DFT results

r2SCAN predicts that double perovskite LuNbO6Sr2 has an ε_s of 31.5.
r2SCAN with independent particles and HSE06's gap, where absorption reaches 1 per μm predicts that AsBa2Mg2NaSb2 [No. 194] (gap: HSE06, wavelength: 589, thickness: 50) (remark: by direct transitions alone, 0.54 eV above the indirect gap) has an absorption onset (α = 1 μm⁻¹) of 1.88 eV.